Simulation summary

- CuCrS2 in R3m, (11-20) surface, 3.5 Å film: AM05 magnetization M 0.75 μB per atom
- CdMg4O5 in I-4: DFT-PBEsol absorption edge at α = 10 μm⁻¹ 3.332 eV, reflectivity at 589 nm 11.75 %, refractive index at 589 nm 2.043, 589 nm extinction coefficient 0.000, refractive index at 193 nm 2.200, 193 nm extinction coefficient 0.572
- Zr₄AsSe₂S₃ in C2/m, no. 12: DFT-PBEsol volume 21.2 Å³ per atom
- Ga₈Te₃Se₅ in Pm, no. 6, substitutional As impurity at the Te site (site 1 of 3), sublattice concentration 1/6: HSE06+D3(BJ) calculated largest gap near E_F 1.219 eV, calculated ε(lowest unoccupied) − ε(highest occupied) 0.000 eV
- Hf₄VN₄(100) surface in I4/m, no. 87, 13.8 Å thin film: PET-OMat-S (machine-learned potential) specific surface energy 1.64 J m⁻²
- AlB2-type ZrB2 in P6/mmm, Au substituting for Zr, 1 in 8: OFR2 substitution energy 6.30 eV
- Ti₃IrCo₂ in P-3m1, no. 164: DFT-r2SCAN minimum optical phonon frequency ω_min at the Γ point (imaginary modes negative) 85.91 cm-1
- CsBH₄(001) surface in F-43m, no. 216, 10.8 Å thin film: HISS E_vac − E_CBM 0.61 eV
- Mo4Pd7Pt in C2: rMS-RPBEl (remark: doubtful: it includes the strain energy of another functional's geometry) enthalpy of mixing ΔH_mix from the Immm end members MoPt₂ and MoPd₂ -6.921 meV/atom
- Hf2Ta3 in C2/m, (001) surface, 8.7 Å film: DFT-HSE06 (remark: doubtful: it includes the strain energy of another functional's geometry) specific surface energy 2.22 J m⁻²
- YAlO₃(110) surface in Pmc2₁, no. 26, 11.8 Å thin film: DFT-HSE06 mean nearest-neighbour distance 1.888 Å, slab thickness d between the centres of the outermost atoms 11.05 Å, shortest interatomic distance d_min 1.746 Å
- Sr₃PSb in Pmmn, no. 59: DFT-HSE06 harmonic average of the effective mass of holes over crystal directions 0.802 m0